Simulation summary

Boltzmann equation in PET-MAD, on a structure that the potential relaxed and DFT didn't run on CaZnPF in R-3m, temperature: 300 finished: MLIP-BTE ⟨κ_lat⟩ at 300 K = 4.74 W m-1 K-1, lattice thermal conductivity along the most conductive direction at 300 K from the Boltzmann transport equation with a machine-learned potential = 5.34 W m-1 K-1, κ_L along the lowest-κ direction at 300 K (MLIP, BTE) = 3.54 W m-1 K-1, max-to-min anisotropy ratio of the phonon thermal conductivity at 300 K from BTE calculations with a machine-learned force field = 1.51, Tr(κ_L)/3 of the isotope-pure crystal at 300 K from the phonon Boltzmann equation with an ML interatomic potential = 4.83 W m-1 K-1, mean frequency-normalised phonon linewidth at 300 K from MLIP-based Boltzmann transport = 2.4 %
Boltzmann equation in PET-MAD, on a structure that the potential relaxed and DFT didn't run on sodium lutetium tetrafluoride (NaLuF4) in I4_1/amd, temperature: 300 finished: MLIP-BTE ⟨κ_lat⟩ at 300 K = 3.16 W m-1 K-1, lattice thermal conductivity along the most conductive direction at 300 K from the Boltzmann transport equation with a machine-learned potential = 3.30 W m-1 K-1, κ_L along the lowest-κ direction at 300 K (MLIP, BTE) = 3.09 W m-1 K-1, max-to-min anisotropy ratio of the phonon thermal conductivity at 300 K from BTE calculations with a machine-learned force field = 1.07, Tr(κ_L)/3 of the isotope-pure crystal at 300 K from the phonon Boltzmann equation with an ML interatomic potential = 3.16 W m-1 K-1, mean frequency-normalised phonon linewidth at 300 K from MLIP-based Boltzmann transport = 5.5 %
Boltzmann equation in PET-MAD, on a structure that the potential relaxed and DFT didn't run on MgBeF4 in I4_1/a, temperature: 300 finished: MLIP-BTE ⟨κ_lat⟩ at 300 K = 3.45 W m-1 K-1, lattice thermal conductivity along the most conductive direction at 300 K from the Boltzmann transport equation with a machine-learned potential = 4.16 W m-1 K-1, κ_L along the lowest-κ direction at 300 K (MLIP, BTE) = 2.04 W m-1 K-1, max-to-min anisotropy ratio of the phonon thermal conductivity at 300 K from BTE calculations with a machine-learned force field = 2.03, Tr(κ_L)/3 of the isotope-pure crystal at 300 K from the phonon Boltzmann equation with an ML interatomic potential = 3.46 W m-1 K-1, mean frequency-normalised phonon linewidth at 300 K from MLIP-based Boltzmann transport = 3.8 %
Boltzmann equation in PET-MAD, on a structure that the potential relaxed and DFT didn't run on Li2Zn2Mo3N6 in P63/mmc, temperature: 300 finished: MLIP-BTE ⟨κ_lat⟩ at 300 K = 23.56 W m-1 K-1, Tr(κ_L)/3 of the isotope-pure crystal at 300 K from the phonon Boltzmann equation with an ML interatomic potential = 28.57 W m-1 K-1, mean frequency-normalised phonon linewidth at 300 K from MLIP-based Boltzmann transport = 0.6 %, coherence fraction κ_C/κ_L at 300 K (MLIP, BTE) = 1 %, 4-phonon scattering normalised by total scattering for heat-transporting modes at 300 K (phonon Boltzmann equation, MLFF) = 7 %, MFP below which phonons contribute 50% of κ_lat at 300 K (ML potential, BTE) = 28.4 nm
Boltzmann equation in PET-MAD, on a structure that the potential relaxed and DFT didn't run on Na3AuTe2 in R-3c, temperature: 300 finished: MLIP-BTE ⟨κ_lat⟩ at 300 K = 1.04 W m-1 K-1, lattice thermal conductivity along the most conductive direction at 300 K from the Boltzmann transport equation with a machine-learned potential = 1.56 W m-1 K-1, κ_L along the lowest-κ direction at 300 K (MLIP, BTE) = 0.79 W m-1 K-1, max-to-min anisotropy ratio of the phonon thermal conductivity at 300 K from BTE calculations with a machine-learned force field = 1.98, Tr(κ_L)/3 of the isotope-pure crystal at 300 K from the phonon Boltzmann equation with an ML interatomic potential = 1.05 W m-1 K-1, mean frequency-normalised phonon linewidth at 300 K from MLIP-based Boltzmann transport = 5.3 %
Boltzmann equation in PET-MAD (on a structure that the potential relaxed and DFT didn't) run on marcasite-type osmium ditelluride, temperature: 300, grain: 50 finished: MLIP-BTE ⟨κ_lat⟩ at 300 K = 24.50 W m-1 K-1, lattice thermal conductivity along the most conductive direction at 300 K from the Boltzmann transport equation with a machine-learned potential = 28.80 W m-1 K-1, κ_L along the lowest-κ direction at 300 K (MLIP, BTE) = 21.8 W m-1 K-1, max-to-min anisotropy ratio of the phonon thermal conductivity at 300 K from BTE calculations with a machine-learned force field = 1.32, Tr(κ_L)/3 of the isotope-pure crystal at 300 K from the phonon Boltzmann equation with an ML interatomic potential = 26.80 W m-1 K-1, mean frequency-normalised phonon linewidth at 300 K from MLIP-based Boltzmann transport = 0.2 %
Boltzmann equation in PET-OMAD (on a structure that the potential relaxed and DFT didn't) run on anatase hafnium dioxide in I4_1/amd, temperature: 300 finished: MLIP-BTE ⟨κ_lat⟩ at 300 K = 14.62 W m-1 K-1 [measured: HfO2 (phase not stated): thermal conductivity 1.73 W/(m K) (ceramic)]
Boltzmann equation in PET-MAD (on a structure that the potential relaxed and DFT didn't) run on AuInS2 in R-3m, temperature: 300 finished: MLIP-BTE ⟨κ_lat⟩ at 300 K = 6.90 W m-1 K-1, lattice thermal conductivity along the most conductive direction at 300 K from the Boltzmann transport equation with a machine-learned potential = 11.00 W m-1 K-1, κ_L along the lowest-κ direction at 300 K (MLIP, BTE) = 4.80 W m-1 K-1, max-to-min anisotropy ratio of the phonon thermal conductivity at 300 K from BTE calculations with a machine-learned force field = 2.31, Tr(κ_L)/3 of the isotope-pure crystal at 300 K from the phonon Boltzmann equation with an ML interatomic potential = 6.90 W m-1 K-1, mean frequency-normalised phonon linewidth at 300 K from MLIP-based Boltzmann transport = 2.0 %
Boltzmann equation in PET-MAD, on a structure that the potential relaxed and DFT didn't run on La2GeCl2 in R-3m, temperature: 300 finished: MLIP-BTE ⟨κ_lat⟩ at 300 K = 3.52 W m-1 K-1, lattice thermal conductivity along the most conductive direction at 300 K from the Boltzmann transport equation with a machine-learned potential = 4.95 W m-1 K-1, κ_L along the lowest-κ direction at 300 K (MLIP, BTE) = 0.66 W m-1 K-1, max-to-min anisotropy ratio of the phonon thermal conductivity at 300 K from BTE calculations with a machine-learned force field = 7.50, Tr(κ_L)/3 of the isotope-pure crystal at 300 K from the phonon Boltzmann equation with an ML interatomic potential = 3.55 W m-1 K-1, mean frequency-normalised phonon linewidth at 300 K from MLIP-based Boltzmann transport = 1.3 %
Boltzmann equation in PET-MAD, on a structure that the potential relaxed and DFT didn't run on Li2ZnGeO4 in Pmn21, temperature: 300 finished: MLIP-BTE ⟨κ_lat⟩ at 300 K = 16.80 W m-1 K-1, lattice thermal conductivity along the most conductive direction at 300 K from the Boltzmann transport equation with a machine-learned potential = 22.31 W m-1 K-1, κ_L along the lowest-κ direction at 300 K (MLIP, BTE) = 11.05 W m-1 K-1, max-to-min anisotropy ratio of the phonon thermal conductivity at 300 K from BTE calculations with a machine-learned force field = 2.02, Tr(κ_L)/3 of the isotope-pure crystal at 300 K from the phonon Boltzmann equation with an ML interatomic potential = 17.80 W m-1 K-1, mean frequency-normalised phonon linewidth at 300 K from MLIP-based Boltzmann transport = 0.9 %
Boltzmann equation in PET-MAD (on a structure that the potential relaxed and DFT didn't) run on ZrBrCl in P-6m2, temperature: 300 finished: MLIP-BTE ⟨κ_lat⟩ at 300 K = 16.30 W m-1 K-1, lattice thermal conductivity along the most conductive direction at 300 K from the Boltzmann transport equation with a machine-learned potential = 24.20 W m-1 K-1, κ_L along the lowest-κ direction at 300 K (MLIP, BTE) = 0.30 W m-1 K-1, max-to-min anisotropy ratio of the phonon thermal conductivity at 300 K from BTE calculations with a machine-learned force field = 70.26, Tr(κ_L)/3 of the isotope-pure crystal at 300 K from the phonon Boltzmann equation with an ML interatomic potential = 17.20 W m-1 K-1, mean frequency-normalised phonon linewidth at 300 K from MLIP-based Boltzmann transport = 0.7 %
Boltzmann equation in PET-MAD, on a structure that the potential relaxed and DFT didn't run on yttrium orthoarsenate (YAsO4) in I4_1/amd, temperature: 300, grain: 20 finished: MLIP-BTE ⟨κ_lat⟩ at 300 K = 13.97 W m-1 K-1, lattice thermal conductivity along the most conductive direction at 300 K from the Boltzmann transport equation with a machine-learned potential = 20.10 W m-1 K-1, κ_L along the lowest-κ direction at 300 K (MLIP, BTE) = 10.91 W m-1 K-1, max-to-min anisotropy ratio of the phonon thermal conductivity at 300 K from BTE calculations with a machine-learned force field = 1.84, Tr(κ_L)/3 of the isotope-pure crystal at 300 K from the phonon Boltzmann equation with an ML interatomic potential = 14.00 W m-1 K-1, mean frequency-normalised phonon linewidth at 300 K from MLIP-based Boltzmann transport = 1.1 %